Fe4Co3Pt2 in Imm2 | r²SCAN | theoretical band gap: 0.0 eV
BaCu3O4 in Cmmm, +2.25% uniaxial strain along [001] | HSE06 (remark: doubtful) | theoretical band gap: 2.6 eV
Zr3W3C5 (zirconium tungsten carbide) in Cm, ε_biax = -2% in the (001) plane | LAK | D(E) averaged from about 0.4 eV below to about 0.4 eV above E_F: 0.345 states/eV per atom
Y3MnAl3SiGe in P-6, spins alternating (0001) planes | HSE06 | net magnetization: 0.0 μ_B/atom
Ga2InAs2Sb in P3m1 | PBEsol | longitudinal sound speed in the polycrystalline material: 4.240 km s⁻¹
ordered Ba0.5Sr0.5TiO3 in P4mm, ε_biax = -0.8% in the (001) plane | PET-MAD-S 1.6 (machine-learned potential) | cell volume per atom: 12 Å³ per atom
rhombohedral Lu6MoO12 | PET-OMAD-S (machine-learned potential) | cell volume per atom: 13 Å³ per atom
VTiTaGe3 in Imm2, at 5 GPa | r²SCAN | a: 3.601 Å | lattice parameter b: 5.091 Å | c lattice constant: 10.72 Å | mass per unit volume: 8.412 g/cm³ | ⟨d_NN⟩: 2.509 Å | shortest bond length from Ge to its first coordination sphere: 2.462 Å